magnesium orthogermanate (Mg2GeO4) (Pnma), temperature: 300, bands: hse06, carriers: electrons, doping: 19
functional: r2SCAN's bands fitted to HSE06's (with spin-orbit coupling)
E_CBM − E_VBM of the bands used (HSE06+SOC): 5.50 eV

Pd3Ga5Si (Imm2)
functional: r2SCAN meta-GGA
width of the photon-energy interval showing hyperbolic behaviour: 0.00 eV
CIELAB chroma C*ab: 8
L*: 81
CIELAB red–green component: 7
b* (yellowness/blueness): 4
lowest principal plasma energy: 5.05 eV

BaAlI7 (P-421m)
functional: r2SCAN+rVV10
calculated density: 3.82 g/cc
E_compound − E_competing phases: 62 meV/atom
cohesive energy: 2.77 eV atom⁻¹

Mg3SnI6Cl2 (P-3m1)
functional: r2SCAN+rVV10 with independent particles and G0W0's gap, at long wavelengths
static birefringence Δn (IPA): 0.045
independent-particle refractive index in the long-wavelength limit: 2.07

TlNbOBr4 (C2)
functional: r2SCAN+rVV10
calculated density: 5.55 g/cc
E_compound − E_competing phases: -24 meV/atom
cohesive energy: 3.97 eV atom⁻¹

Ni4Zn3Ge (nickel zinc germanide) (Im-3m)
functional: r2SCAN, for the best-conducting or the mean polarisation
remark: above a zero of ε1 at 2.83 eV that is too damped to count
energy ħω_pl of the lowest plasma resonance (highest-conductivity or mean polarisation): 16.21 eV

SrPb3Te2I4 (P-3m1)
functional: HSE06 hybrid DFT
calculated min. direct gap: 1.73 eV

Sr2Mg3In (P63/mmc)
functional: r2SCAN meta-GGA
volume: 29.8 Å³/atom

Hf2InB2 (hafnium indium boride) (P-6m2)
functional: r2SCAN+rVV10
calculated density: 11.21 g/cc
E_compound − E_competing phases: -33 meV/atom
cohesive energy: 6.53 eV atom⁻¹
Fermi-level density of states: 0.23 per eV per atom

LiBaF3 (Pm-3m)
functional: r2SCAN meta-GGA
remark: without LO-TO splitting
highest-frequency Γ mode without LO–TO splitting: 378 cm-1

PaCP (P4/nmm)
functional: r2SCAN meta-GGA
volume: 15.7 Å³/atom

Cs2Ag2Cl (cesium silver chloride) (P4/mmm)
functional: vdW-DF3-opt2
calculated density: 5.29 g/cc
E_compound − E_competing phases: 83 meV/atom
Fermi-level density of states: 0.25 per eV per atom

CsHBr4 (C2/m)
functional: r2SCAN meta-GGA
calculated density: 3.76 g/cc
E_compound − E_competing phases: 11 meV/atom
cohesive energy: 2.21 eV atom⁻¹

RbSbTe2 (R-3m), start: r²SCAN
functional: GW (G0W0 from r2SCAN)
calculated Eg: 1.31 eV

Hg3In2Te5Br2 (Imm2)
functional: r2SCAN+rVV10
E_form: -0.40 eV atom⁻¹

intermetallic Li3Al2 (R-3m)
functional: rev-vdW-DF2
calculated density: 1.55 g/cc
E_compound − E_competing phases: -7 meV/atom
Fermi-level density of states: 0.20 per eV per atom